First-principles data

Calculations on hexagonal TaRh$_{3}$ (P6$_{3}$/mmc) with r²SCAN yield a D(E) averaged from about 0.2 eV below to about 0.2 eV above E$_{F}$ of 0.645 states/eV per atom. Calculations on NaBaSF (P4/nmm) (+3.6% uniaxial strain along [001]) with r2SCAN+D3(BJ) yield a wavenumber of the lowest-lying optical phonon at the Brillouin zone centre (negative if imaginary) of 73.15 cm-1, a ⟨ε$_{∞}$⟩ of 3.442, a long-wavelength refractive index n$_{∞}$ averaged over polarisation directions of 1.855 and a signed birefringence (n$_{ε}$ − n$_{ω}$) of -0.062. With GGA-PBEsol, we obtain for cubic Be$_{4}$IrGa (F-43m) a Poisson's ratio from the Hill-averaged bulk and shear moduli of 0.206, a polycrystalline longitudinal sound velocity of 6.563 km s⁻¹, a polycrystalline shear wave velocity of 3.993 km s⁻¹ and an elastic Debye temperature θ$_{D}$ of 620.8 K. Calculations on monoclinic Li$_{2}$Ga$_{2}$Se$_{3}$Te (C2) (-2% (010) biaxial strain) with r²SCAN yield a wavenumber of the lowest-lying optical phonon at the Brillouin zone centre (negative if imaginary) of 67.73 cm-1, a ⟨ε$_{∞}$⟩ of 5.736 and a long-wavelength refractive index n$_{∞}$ averaged over polarisation directions of 2.395. Calculations on AuCuSb (F-43m) (on the lattice of AuSnSb) with PET-OMat-S (machine-learned potential) yield a wavenumber of the lowest-lying optical phonon at the Brillouin zone centre (negative if imaginary) of -68.96 cm-1. Calculations on WRu2Ag (Ama2) with GGA-PBEsol (remark: without LO-TO splitting) yield a maximum zone-center phonon frequency (no LO-TO splitting) of 252 cm-1. Calculations on trigonal TiSn$_{3}$S$_{3}$Se$_{5}$ (P3m1) with optB88-vdW yield a hole effective mass (harmonic mean over directions) of 0.909 m_e. Calculations on tetragonal W$_{2}$RhCu (I4/mmm) with SOGGA yield a volume per atom of 14.0 Å³ per atom.